Computed values

otherwise clean Si(001)-2×1, with one Ge atom in the nearest like top site that isn't bonded to the site, reaction SiH2Cl* → SiH2* + Cl* (decomposition of an adsorbed fragment; the group's Cl moves to a surface Si atom that is three or more bonds from its site, and its Si atom bonds to a surface Si atom that is two bonds from its site) at the two atoms of one dimer (Si-SiH2Cl and Si-Cl), 2.36 nm² cell by r2SCAN+rVV10 (remark: the path was followed in a higher electronic state) -> interatomic distance of the newly created Cl-Si bond in the reaction product 2.08 Å, new Si-Si bond length in the product 2.40 Å
α-cristobalite SiO<sub>2</sub>(101) at a surface fluorine density of 4.9 nm⁻², ligand transfer F* + SOCl2 → Cl* + SOFCl, which hands Cl to a top Si atom (originally bonded to 3 O and 1 F), 1.63 nm² cell by r2SCAN+rVV10 -> new chlorine–silicon bond length in the product 2.01 Å
otherwise clean Si(001)-2×1, strained by +1.5% in its plane, reaction SiH2Cl* → SiH2* + Cl* (decomposition of an adsorbed fragment; the group's Cl moves to a surface Si atom that is three or more bonds from its site, and its Si atom bonds to a surface Si atom that is two bonds from its site) at the two atoms of one dimer (Si-SiH2Cl and Si-Cl), 2.44 nm² cell by r2SCAN+rVV10 (remark: a bare dimer is flat rather than buckled in some state; on this stretched face a flat dimer may be lower; the path was followed in a higher electronic state) -> interatomic distance of the newly created Cl-Si bond in the reaction product 2.08 Å, new Si-Si bond length in the product 2.41 Å
otherwise clean Si(001)-2×1, with one C atom just under the site, reaction SiH2Cl* → SiH2* + Cl* (decomposition of an adsorbed fragment; the group's Cl moves to a surface Si atom that is two bonds from its site, and its Si atom bonds to a surface Si atom that is two bonds from its site) at the two atoms of one dimer (Si-SiH2Cl and Si-Cl), 2.36 nm² cell by r2SCAN+rVV10 (remark: a state with two lone dangling bonds may have a lower, spin-polarized form; other bonds change too) -> interatomic distance of the newly created Cl-Si bond in the reaction product 2.08 Å, new Si-Si bond length in the product 2.47 Å